Calculated properties

1. 3C-silicon carbide (F-43m), Na substitutional on Si (NaSi), neutral charge state, spin moment 3 μB, defect density 1×10²⁰ cm⁻³: HSE06 (partly with r2SCAN force constants) + T-matrix and Boltzmann transport (remark: the same calculation in r2SCAN missed its lab check; leaves out scattering by the defect's spin or reorientation; may not be converged in the phonon mesh; the change in the bonds probably reaches beyond the atoms calculated; from a small supercell, whose images affect the defect strongly) LTC at 300 K with the defect modelled solely by its mass difference ΔM 523 W/m·K, κL (300 K, defect IFC perturbation only) 221 W/m·K